Calculated properties

Compound  Symmetry  Method  Net magnetic moment [μB/atom]
InV3O8  P1  r2SCAN+U  0.17
AlCdAgTe₃  C222  r2SCANh  0.00
Al₇Cr  Cmmm  r2SCAN  0.00
CdSrCl₄  I4₁/a  r2SCAN  0.00